Computed values

[PET-MAD-S 1.6 (machine-learned potential)] ordered Pb3P0.5As1.5 in R-3m: formation energy per atom = 0.19 eV atom⁻¹
[PBEsol] ordered Si2.5Ge0.5C2 in R3m: formation energy per atom = -0.02 eV atom⁻¹
[r²SCAN] O5 V1 W1 in I4mm: formation energy per atom = -2.23 eV atom⁻¹
[PET-OMat-S (machine-learned potential)] C1 Sn3 in P3m1: formation energy per atom = 0.53 eV atom⁻¹
[MACE-MPA-0 (machine-learned potential)] Fe1 Mn1 Ta2 in P4/mmm: formation energy per atom = -0.24 eV atom⁻¹
[PET-MAD-S 1.6 (machine-learned potential)] Pb2HgSn2Te5 in P4mm: formation energy per atom = -0.18 eV atom⁻¹
[PBE] Al3 O9 Sc2 Y1 in Cmmm: formation energy per atom = -2.98 eV atom⁻¹
[PBEsol] Hf2 O6 Pb1 Sr1 in P4/mmm: formation energy per atom = -2.96 eV atom⁻¹
[PBE] PbSiGe2 in R3m (remark: doubtful: it includes the strain energy of another functional's geometry): formation energy per atom = 0.25 eV atom⁻¹
[r²SCAN+rVV10] Nb1 Se2 Te2 Ti1 in P3m1 (remark: doubtful: it includes the strain energy of another functional's geometry): formation energy per atom = -0.85 eV atom⁻¹
[PBE] Bi1 Li2 O6 P1 in R3 (remark: doubtful: it includes the strain energy of another functional's geometry): formation energy per atom = -1.59 eV atom⁻¹
[PBE+D3(BJ)] zinc-blende CuI: formation energy per atom = -0.29 eV atom⁻¹ [measured: formation enthalpy -67.8 kJ/mol (marshite, 298 K)]
[PET-OMat-S (machine-learned potential)] C6 Mo1 Nb1 Ru4 in P-6m2: formation energy per atom = 0.32 eV atom⁻¹
[PBE+D3(BJ)] Ag2Bi in P6/mmm: formation energy per atom = 0.16 eV atom⁻¹
[PBEsol] Ir1 Pd1 Si1 in P-62m: formation energy per atom = -0.57 eV atom⁻¹
[rSCAN] Sr2PbTiO6 in I4/m (remark: doubtful: it includes the strain energy of another functional's geometry): formation energy per atom = -2.71 eV atom⁻¹